Calculated properties

AgAlS2 [R-3m], -2.4% uniaxial strain along [1-100] / DFT-HSE06 / mean strain normal to the load axis 0.530 %
NiPd₄ [I4/mmm], ε_[110] = +1%, uniaxial / DFT-PBEsol / mean strain normal to the load axis -0.393 %
SnCoMg₂ [P6₃/mmc], ε_[112̄0] = -2%, uniaxial / DFT-r2SCAN / mean strain normal to the load axis 0.660 %
InBN2 [P-4m2], +1.5% uniaxial strain along [001] / DFT-r2SCAN / mean strain normal to the load axis -0.469 %
GaInBP₃ [P3m1], ε_[0001] = -1%, uniaxial / DFT-PBEsol / mean strain normal to the load axis 0.259 %
AlInMgO₄ [R3m], ε_[0001] = +2%, uniaxial / DFT-r2SCAN / mean strain normal to the load axis -0.568 %
Ga₄Co₃Mn [P4/mmm], ε_[001] = +1%, uniaxial / DFT-r2SCAN / mean strain normal to the load axis 0.513 %
AgCuMgSnTe4 [I-4], -2% uniaxial strain along [001] / DFT-r2SCAN / mean strain normal to the load axis 0.788 %
scheelite-type VYO₄, ε_[001] = +1%, uniaxial / DFT-r2SCAN / mean strain normal to the load axis -0.263 %
Janus SnSSe, ε_[112̄0] = +2%, uniaxial / r²SCAN+D3(BJ) / mean strain normal to the load axis -0.559 %
Ru₃Zr₂Hf [P4/mmm], ε_[001] = -1.5%, uniaxial / DFT-r2SCAN / mean strain normal to the load axis 0.320 %
BaAl2O4 [P6322], +3% uniaxial strain along [0001] / DFT-HSE06 / mean strain normal to the load axis -0.629 %
SnGe4 [R3m], +1.6% uniaxial strain along [0001] / DFT-r2SCAN / mean strain normal to the load axis -0.260 %
Ir₂HfSc₂ [P3̄m1], ε_[112̄0] = +0.75%, uniaxial / DFT-r2SCAN / mean strain normal to the load axis -0.269 %
SnZnSb₂ [I4̄2d], ε_[110] = -1%, uniaxial / DFT-r2SCAN / mean strain normal to the load axis 0.247 %
wurtzite ZnSe [P63mc], -0.5% uniaxial strain along [11-20] / DFT-r2SCAN / mean strain normal to the load axis 0.143 %
AcSBr [P4/nmm], -2.4% uniaxial strain along [001] / DFT-r2SCAN / mean strain normal to the load axis 0.510 %
AgMnSc₂C [P4/mmm], ε_[001] = +1.5%, uniaxial / DFT-r2SCAN / mean strain normal to the load axis -0.275 %
ordered In₀.₂₅Al₀.₇₅N [P3m1], ε_[0001] = +3%, uniaxial / DFT-r2SCAN / mean strain normal to the load axis -0.599 %
CuPt-ordered In₀.₅Al₀.₅P, ε_[0001] = +2%, uniaxial / DFT-r2SCAN / mean strain normal to the load axis -0.415 %
NiCo₂Ge₂ [R3m], ε_[112̄0] = +1.6%, uniaxial / DFT-r2SCAN / mean strain normal to the load axis -0.617 %
zircon-type LuPO₄, ε_[001] = -3%, uniaxial / DFT-r2SCAN / mean strain normal to the load axis 0.974 %
Bi₂Cu₂O₂SSe [P4mm], ε_[001] = +2.4%, uniaxial / r²SCAN+D3(BJ) / mean strain normal to the load axis -0.649 %
ZnCN2 [I-42d], -1.5% uniaxial strain along [110] / DFT-r2SCAN / mean strain normal to the load axis 0.301 %
MnCr₃Hf₂ [R3̄m], ε_[112̄0] = +1.2%, uniaxial / DFT-r2SCAN / mean strain normal to the load axis -0.388 %
Al5N2P2Sb [R3m], +2.25% uniaxial strain along [11-20] / DFT-r2SCAN / mean strain normal to the load axis -0.638 %
Ga₃Co₄Ge [P4/mmm], ε_[110] = +1%, uniaxial / DFT-r2SCAN / mean strain normal to the load axis -0.308 %
PbSn₂Si₅ [P4̄2m], ε_[001] = -0.75%, uniaxial / DFT-r2SCAN / mean strain normal to the load axis 0.227 %
Ge₉C [R3m], ε_[0001] = +1.6%, uniaxial / DFT-r2SCAN / mean strain normal to the load axis -0.248 %
ordered Ge₀.₁₂₅Si₀.₈₇₅ [P4̄m2], ε_[001] = -1.5%, uniaxial / DFT-r2SCAN / mean strain normal to the load axis 0.406 %
MgZnO2 [P4/mmm], +0.5% uniaxial strain along [110] / DFT-r2SCAN / mean strain normal to the load axis -0.152 %
ZrHfN₂O [I4mm], ε_[110] = +1%, uniaxial / DFT-r2SCAN / mean strain normal to the load axis -0.207 %